When NiCu2 in I4/mmm is calculated with PBEsol, the density of states within about 0.2 eV of the Fermi level is 0.671 states/eV per atom, the mean Fermi velocity is 4.394 10⁵ m/s, the Drude plasma energy (mean over directions) is 6.281 eV, the Drude plasma energy (in the basal plane) is 6.413 eV, the Drude plasma energy (along c) is 6.010 eV and the resistivity times mean free path, ρλ (mean over directions) is 6.729 10⁻¹⁶ Ω m². When MgPtLa$_2$N in P4/mmm, #123 is calculated with PBEsol, the density of states within about 0.2 eV of the Fermi level is 0.515 states/eV per atom, the shear modulus (Hill average) is 47.06 GPa, the Young's modulus (Hill average) is 120.7 GPa, the elastic constant C11 is 163.3 GPa, the elastic constant C12 is 61.10 GPa and the elastic constant C13 is 53.99 GPa. We ran r2SCAN-L on Sb$_3$P in P-1, #2 and found that its density of states within about 0.2 eV of the Fermi level is 0.044 states/eV per atom. When AgAsSe in P-3m1 is calculated with r2SCAN, the density of states within about 0.2 eV of the Fermi level is 0.382 states/eV per atom, the Drude plasma energy (mean over directions) is 2.609 eV, the Drude plasma energy (in the basal plane) is 2.986 eV, the Drude plasma energy (along c) is 1.610 eV, the resistivity times mean free path, ρλ (mean over directions) is 28.86 10⁻¹⁶ Ω m² and the resistivity times mean free path, ρλ (in the basal plane) is 23.00 10⁻¹⁶ Ω m². We ran HSE12s on InZn$_2$N in P6$_3$/mmc, #194 and found that its density of states within about 0.2 eV of the Fermi level is 0.281 states/eV per atom. We ran rVV10 on Au2AgInSb in P3m1 and found that its density of states within about 0.2 eV of the Fermi level is 0.412 states/eV per atom. When Zr$_2$N in P4$_2$/mnm, #136 (in the unit cell of Ti$_2$N) is calculated with r2SCAN+SOC, the density of states within about 0.2 eV of the Fermi level is 0.503 states/eV per atom. When AlZnAuSc in F-43m, #216 is calculated with r2SCAN, the density of states within about 0.2 eV of the Fermi level is 0.272 states/eV per atom and the mean Fermi velocity is 8.802 10⁵ m/s.